crystal & system & theory & remark & surface density of contacts between the film's O and the electrode's Mo [per nm²] & minimum distance between O in the film and Mo in the electrode [Å] & average O(film)–Mo(electrode) contact distance [Å] & surface density of contacts between the film's Hf and the electrode's Mo [per nm²] & minimum distance between Hf in the film and Mo in the electrode [Å] & average Hf(film)–Mo(electrode) contact distance [Å] \\
\hline
a shorted capacitor of polar (Pca21) Hf0.5Zr0.5O2 (001) between Mo(110) electrodes & 8 cation planes thick, ordered alloy, bcc Mo strained to fit the film, abrupt single-domain model, polarization counted from cubic fluorite, with V in place of all the outermost cations and 1/2 O added for each outermost cation at its top interface, polarized away from the top interface, at the interface that the polarization points toward & r²SCAN+rVV10 & not checked against measurements; the film reconstructed here & 11.4 & 2.09 & 2.17 & 13.9 & 2.79 & 3.28 \\